Simulation summary

Crystal & Symmetry & System & Theory & Computed band gap [eV] & lab value \\
\hline
SnPbF₂Br₂ & P4mm, #99 & on the lattice of PbSnF2Cl2 & HSE06@PBE & 2.77 & - \\
Zn₃Ge & I4/mmm, #139 & - & DFT-r2SCAN & 0.00 & - \\
15R-carborundum & - & - & r²SCAN+D3(BJ) & 2.34 & band gap 3.0 eV (15R, indirect) \\
TiTaV₂C₄ & P2/c, #13 & -0.75% biaxial strain in the (100) plane & DFT-PBE & 0.00 & - \\